| crystal | system | method | remark | combined contribution of all aluminum atoms to the net spin magnetisation [electrons] | combined contribution of all sodium atoms to the net spin magnetisation [electrons] | combined contribution of all oxygen atoms to the net spin magnetisation [electrons] |
|---|---|---|---|---|---|---|
| sapphire (aluminum oxide) | Na replacing Al ($\mathrm{Na_{Al}}$), charge state +1, total spin 3/2, approximate point group C3 | PBEsol on HSE06 geometries | the ground state is unsure | -0.01 | 0.03 | 2.98 |